Computed values

r2SCAN+rVV10 run on clean Mo(110), reaction MoCl5 → MoCl4* + Cl* at a full inhibitor layer of pivalic acid (bound by tBuCOOH → C5H9O* + O* + ½ H2; 2.6 per nm²), 1.54 nm² cell (remark: not checked against measurements; other bonds change too; the inhibitors move aside, over an unknown barrier) finished: energy change of reaction from isolated reactants to adsorbed products = -2.37 eV
optB88-vdW//rev-vdW-DF2 run on splitting of surface-bound SiH2F into surface-bound SiHF and one hydrogen adatom on the molybdenum/silicon-terminated (110) face of tetragonal MoSi2 (remark: not checked against measurements) finished: ΔrE for separately adsorbed species = -0.02 eV
r2SCAN+rVV10//rev-vdW-DF2 run on NiSi(010) surface step SiHF3(ad) → SiHF2(ad) + F(ad) (Ni/Si-terminated, cell edges b < a < c) (remark: not checked against measurements) finished: ΔrE for separately adsorbed species = -0.69 eV
RPBE//r2SCAN+rVV10 run on otherwise clean silicon (001)-(2×1) surface, reaction H* + H* → H2(g) (recombinative desorption) at neighbouring atoms of two dimers in one row (Si-H and Sn-H), 2.36 nm² cell (remark: not checked against measurements; a state with two lone dangling bonds may have a lower, spin-polarized form) finished: reaction energy to the separated products = 0.45 eV, energy change of reaction up to the adsorbed products = 0.76 eV
rev-vdW-DF2 run on the reaction H2O2* → 2 OH* on Rh(111) precovered with 6.0 CH3C per nm², 1.01 nm² cell (remark: not checked against measurements) finished: ΔrE for separately adsorbed species = -2.41 eV
PBE0-D3(BJ) on r2SCAN+rVV10 geometries run on a-HfAl2O5, reaction Al-O + HF → Al-F + H-O of one molecule with one Al-O bond, at one 1.84 Å bond picked as typical, with the attacked Al bonded to 6 O, and the leaving O to 3 Al at angles of 98° and 105° to the bond (remark: the same calculation in r2SCAN+rVV10 missed its lab check on reaction energies; a learned potential made the glass; other bonds change too; the search is unsure in glasses with a metal; the molecule splits at another bond first; the attacked bond doesn't fully break) finished: energy of the product minus that of the free molecule plus the empty glass = -0.12 eV
r2SCAN+rVV10 run on clean Ru(0001), reaction HfI4 → HfI3* + I* at a full inhibitor layer of aniline (bound by aniline → C6H6N* + ½ H2; 1.9 per nm²), 1.57 nm² cell (remark: not checked against measurements; the inhibitors move aside, over an unknown barrier) finished: energy change of reaction from isolated reactants to adsorbed products = -4.11 eV
ωB97M-V//r2SCAN+rVV10 with a CCSD(T) cluster correction run on Si(100) (2×1) reconstructed surface with every dimer atom capped by one H, reaction Si-H* + SiH4 → Si-SiH3* + H2, 1.18 nm² cell (remark: not checked against measurements) finished: energy change of reaction from isolated reactants to adsorbed products = -0.18 eV, ΔE_rxn (separated reactants → separated products) = -0.14 eV, by-product desorption energy = 0.04 eV
optB88-vdW//rev-vdW-DF2 run on reaction cyclo[C(CH2CH3)(Si)CHCHCHCH]* → (EtCp)* + Si* on Ru/Si-terminated CsCl-type RuSi(110) (remark: not checked against measurements) finished: ΔrE for separately adsorbed species = 0.11 eV
rev-vdW-DF2//r2SCAN+rVV10 run on non-crystalline Al2O3 with 7.2 surface OH groups per square nanometer, reaction Hf(OiPr)4 → Hf(OiPr)3* + OiPr* (Hf(OiPr)4 = tetraisopropoxohafnium), 2.22 nm² cell (remark: not checked against measurements; one patch of a glass that a learned potential made; other bonds change too; the slab has a lower form) finished: energy change of reaction from isolated reactants to adsorbed products = -2.40 eV
rev-vdW-DF2 run on CH3N(ads) → CH2N(ads) + H(ads) on the Cu(111) surface (remark: not checked against measurements) finished: ΔrE for separately adsorbed species = 0.33 eV
r2SCAN+rVV10//rev-vdW-DF2 run on dissociation of adsorbed NH2 into adsorbed NH and H on the Hf/N-terminated HfN(100) surface (remark: not checked against measurements; the program warned about an electronic state) finished: ΔrE for separately adsorbed species = 0.42 eV
optB88-vdW//rev-vdW-DF2 run on the reaction W(cyclo[CCHCHCHCH])* → W* + cyclo[CCHCHCHCH]* on W(110) (remark: this method puts whole depositions too far uphill) finished: ΔrE for separately adsorbed species = 0.05 eV
r2SCAN+rVV10//rev-vdW-DF2 run on elementary step CHCHCHCHCHO* + O* → CHCHCHCHCO* + OH* on Co(0001) (remark: not checked against measurements) finished: ΔrE for separately adsorbed species = 0.17 eV
optB88-vdW//rev-vdW-DF2 run on dissociation of adsorbed CNH into adsorbed CN and H on the Co/Si-terminated CoSi2(110) surface (remark: not checked against measurements) finished: ΔrE for separately adsorbed species = 0.19 eV
r2SCAN+rVV10//rev-vdW-DF2 run on reaction Mo(N(CH3)2)(NH)* + H* → Mo(NH)* + HN(CH3)2* on Mo/N-terminated β-Mo2N(001) (remark: this method puts whole depositions too far uphill; the program warned about an electronic state) finished: ΔrE for separately adsorbed species = 1.31 eV
r2SCAN+rVV10//rev-vdW-DF2 run on the reaction MoOCl3* → MoOCl2* + Cl* on Si-terminated Mo3Si(110) (remark: this method puts whole depositions too far uphill) finished: ΔrE for separately adsorbed species = -0.18 eV
optB88-vdW//rev-vdW-DF2 run on dissociation of adsorbed AlFI3 into adsorbed AlFI2 and I on the Al/Rh-terminated RhAl(110) surface (remark: this method puts whole depositions too far uphill; an adsorbate has partly split; a bond is so stretched that an adsorbate may be little more than its pieces) finished: ΔrE for separately adsorbed species = -0.34 eV
r2SCAN+rVV10//rev-vdW-DF2 run on elementary step CH3CH2C(O)CHCHCHCH* + O* → CH3CHC(O)CHCHCHCH* + OH* on Ni(111) (remark: not checked against measurements; close to its periodic image, so may depend on the cell's size) finished: ΔrE for separately adsorbed species = -0.22 eV
optB88-vdW//r2SCAN+rVV10 run on non-crystalline SiO2 with 4.1 surface OH groups per square nanometer, reaction imidazole → N2C3H3* + H* (by N-H scission, opening one of the surface's Si-O bonds), 1.45 nm² cell (remark: not checked against measurements; one patch of a glass that a learned potential made; the slab has a lower form) finished: energy change of reaction from isolated reactants to adsorbed products = -0.21 eV
optB88-vdW//rev-vdW-DF2 run on scission of CH2C* into CHC* and H* on γ-TiAl(110) terminated by Al (remark: not checked against measurements) finished: ΔrE for separately adsorbed species = -0.48 eV
rev-vdW-DF2 run on the reaction H2O* → OH* + H* on N-terminated ε-TaN(10-11) (remark: not checked against measurements) finished: ΔrE for separately adsorbed species = -1.82 eV
optB88-vdW//rev-vdW-DF2 run on the reaction SiClF* → SiF* + Cl* on Si-terminated tetragonal WSi2(112) (remark: not checked against measurements; the surface itself rearranges) finished: ΔrE for separately adsorbed species = -0.07 eV
r2SCAN+rVV10//rev-vdW-DF2 run on Langmuir–Hinshelwood step H2O* + I* → HI* + OH* on the Si termination of RhSi(011) (structure type MnP, lattice constants b < a < c) (remark: not checked against measurements) finished: ΔrE for separately adsorbed species = 0.41 eV
r2SCAN+rVV10//rev-vdW-DF2 run on the reaction CH3CHCH3* → CH3CCH3* + H* on Si-terminated C49-TiSi2(021) (axes a < c < b) (remark: not checked against measurements) finished: ΔrE for separately adsorbed species = 0.63 eV
r2SCAN+rVV10//rev-vdW-DF2 run on the reaction Al(hfac)(CH3)* → Al(hfac)* + CH3* on Al-terminated θ-CuAl2(001), hfac: hexafluoroacetylacetonate (remark: this method puts whole depositions too far uphill) finished: ΔrE for separately adsorbed species = 0.92 eV
optB88-vdW//rev-vdW-DF2 run on dissociation of CH4* into CH3* and H* on the Si-terminated TiSi(210) surface (lattice parameters b < c < a) (remark: not checked against measurements) finished: ΔrE for separately adsorbed species = 0.48 eV
optB88-vdW//rev-vdW-DF2 run on IrH(PF3)3* → IrH(PF3)2* + PF3* on Si-terminated IrSi(011) (b < a < c) (remark: this method puts whole depositions too far uphill) finished: ΔrE for separately adsorbed species = -0.73 eV
rev-vdW-DF2 run on cyclo[CH2CH2CH2CHCH]* → cyclo[CH2CH2CHCHCH]* + H* on Al/Co-terminated CoAl(110) (remark: not checked against measurements) finished: ΔrE for separately adsorbed species = -0.18 eV
rev-vdW-DF2 run on reaction Al(EtCp)Cl2* → AlCl2* + (EtCp)* on Al-terminated RuAl(100) (remark: this method puts whole depositions too far uphill) finished: ΔrE for separately adsorbed species = 0.42 eV
optB88-vdW//r2SCAN+rVV10 run on β-Si3N4(0001) covered with Cl (6.0 nm⁻²) and NH (6.0 nm⁻²), reaction Cl* + BuSH → SBu* + HCl (BuSH = butanethiol), 1.50 nm² cell (remark: not checked against measurements) finished: energy change of reaction from isolated reactants to adsorbed products = -0.11 eV, ΔE_rxn (separated reactants → separated products) = 0.15 eV, by-product desorption energy = 0.27 eV
RPBE//rev-vdW-DF2 run on reaction Ir(hfac)* + O* → Ir* + CF3C(O)2CHC(CF3)O* on Ir(111), hfac: hexafluoroacetylacetonate (remark: this method puts whole depositions too far uphill) finished: ΔrE for separately adsorbed species = 1.70 eV